Calculated properties

amorphous Ga-Zn oxide (Ga:Zn = 2:1), O atom (neighbours Ga at 1.82 Å (which has 4 O), Zn at 1.88 Å (4 O), Zn at 1.97 Å (4 O)), defect-free, quenched sample 1, 1 eV broadening, energy scale calibrated to ZnO's measured peak; r2SCAN with a full core hole (remark: such values missed their lab check; a learned potential made the glass); onset energy of the oxygen K-edge NEXAFS spectrum at the 0.25 Mb level 531.91 eV; spectral centroid Ec of the oxygen K-edge absorption in the range 528 to 548 eV 538.82 eV; O K-edge XAS peak position (1st of 3 peaks) 535.0 eV; photon energy of O K-edge absorption peak 2 of 3 537.2 eV; E_peak (O K-edge absorption, peak 3 of 3) 542.7 eV
B-Nb₂O₅, K incorporated on the Nb sublattice; r2SCAN with HSE06 band edges (remark: the host's gap is unsure; the carriers probably lie mostly on the host's atoms); (+3/+4) charge transition level above the VBM 1.30 eV; (+3/+4) charge transition level below the CBM 2.76 eV; (0/+3) charge transition level above the VBM 1.49 eV; (0/+3) charge transition level below the CBM 2.57 eV; (−1/0) charge transition level above the VBM 1.65 eV; (−1/0) charge transition level below the CBM 2.42 eV